Simulation summary

Within rVV10, monoclinic V2Sn2S3Se5 [Cm] is found to have a mean layer spacing of 5.889 angstrom. Within HSE06+D3, CuF3 [C2/m] is found to have a mean layer spacing of 4.569 angstrom. BiSb3S3Te3 [Pm] was studied in HSE06+D3, where its mean layer spacing equals 10.10 angstrom. monoclinic PbGe2Br6 [C2/m] was studied in r2SCAN+rVV10, where its mean layer spacing equals 6.383 angstrom. monoclinic NbPdTe2 (niobium palladium telluride) [P2_1/c] was studied in r2SCAN+D3(BJ), where its mean layer spacing equals 7.294 angstrom. Within HSE06+D3, monoclinic ScSbSe3 [P2_1/m] is found to have a mean layer spacing of 9.802 angstrom. Within r2SCAN+D3(BJ), HfTa2TiSe8 [Cm] is found to have a mean layer spacing of 6.195 angstrom. Within r2SCAN+rVV10, monoclinic Ti2ZrMoTe8 (titanium zirconium molybdenum telluride) [P2/m] (remark: not the ground state) is found to have a mean layer spacing of 6.653 angstrom. Within rVV10, monoclinic NbMoS3Se [Cm] is found to have a mean layer spacing of 6.200 angstrom. monoclinic Ag2CdP2S6 [C2/c] was studied in HSE06+D3, where its mean layer spacing equals 6.755 angstrom. Within r2SCAN+rVV10, monoclinic ReOF2 [C2/m] is found to have a mean layer spacing of 5.402 angstrom. Within r2SCAN+D3(BJ), monoclinic TaMoS2Se2 [P2/m] is found to have a mean layer spacing of 6.271 angstrom.